Calculated properties

CaZrV2O7 in C2 was studied in r2SCAN+U, where its energy above hull equals 92 meV/atom and its density equals 3.79 g/cm³.
Within r2SCAN+rVV10, Nb₄RbBr₁₁ in Pmma is found to have a volume of 26.6 Å³/atom.
Within HSE06, FeCs₄SbCl₁₂ in P4/mmm is found to have a computed band gap with spin-orbit coupling of 1.77 eV.
Within r2SCAN+U, Co₃P₄O₁₄ in P-1 is found to have a mean Bader basin volume (Co) of 9.6 Å³, a mean Bader basin volume (P) of 2.8 Å³ and a mean Bader basin volume (O) of 15.2 Å³.